DFT results

Calculations on the band of the Si-O stretch of OH bonded to Si (mixed with the motion of the slab's own bonds; one mode per cell) at the reacting site after the step O-H* + RuCp2 → O-Ru(C5H5)* + CpH on α-cristobalite SiO$_{2}$(101) slab bearing 4.9 single silanols (≡Si-OH) per square nanometer of surface (cell area 1.6 nm²) with PBEsol (remark: not checked against measurements; the product may have lower forms) yield an I$_{IR}$ per cell (E ⊥ surface) of 37 km/mol.